Simulation summary

- CsRbBr2F2 in #63: DFT (PBEsol) volume 28.2 Å^3/atom
- Y5PtTe4 in I4/mmm, (110) surface, 8.9 Å film: hybrid DFT (HSE06) (remark: doubtful: it includes the strain energy of another functional's geometry) surface energy γ 0.51 J m⁻²
- CrPd3Au2 in C2/m: DFT (r2SCAN) (remark: not the ground state) unit-cell edge length a 4.073 Å, b-axis length 12.21 Å, unit-cell parameter c 7.577 Å
- ZnInSn in F-43m, (110) surface, 9.3 Å film: DFT (PBEsol) work function 4.13 eV
- CdZn4S2Te3 (010) in #8, 6.2 Å thick: hybrid DFT (HSE06) EA 3.27 eV
- lithium cadmium scandium telluride (LiCd2ScTe4) in #42: r²SCANh calculated Eg 2.55 eV
- GeCu2O4 in #15, B_{Ge} center, site fraction 1/4: DFT (r2SCAN) (remark: doubtful) total spin magnetic moment of the cell 0.108 Bohr magnetons, maximum atom-resolved spin moment 0.607 Bohr magnetons
- cesium lithium cadmium oxide (CsLiCd3O4) in #8, (010) face, 3.7 Å thick: DFT (r2SCAN) calculated Eg 1.65 eV
- ThSi2-type YSi2 in I41/amd, As substituting for Si, 1 in 20: DFT (r2SCAN) DOS near EF (about ±0.4 eV) 0.410 states/eV per atom
- TiPt4Se5Te5 in #156, P_{Te} center (site 2 of 5), with 6.67% phosphorus: r²SCAN+D3(BJ) (remark: doubtful) total spin magnetic moment of the cell 0.526 Bohr magnetons
- ThPo2Br2 in C2/m: DFT (PBEsol) Debye temperature (elastic) 128.2 K
- iron silicide (Fe3Si4) in #12: MS1 DOS near EF (about ±0.2 eV) 0.434 states/eV per atom, DOS spin polarization near EF -8.99 %, maximum atom-resolved spin moment 1.752 Bohr magnetons
- V8Ga2C3N3 in #164: DFT (r2SCAN) unit-cell edge length a 2.921 Å, unit-cell parameter c 22.21 Å
- calcium iridium phosphide (CaIrP) in #109, (100) face, 8.3 Å thick: DFT (r2SCAN) work function 3.27 eV
- ordered In0.5Ga0.5P in #115: DFT (r2SCAN) unit-cell edge length a 4.004 Å, unit-cell parameter c 22.86 Å
- RuRh intermetallic in #164, Pt_{Rh} center (next to 12 Rh), with 6.25% platinum: DFT (PBEsol) DOS near EF (about ±0.4 eV) 1.175 states/eV per atom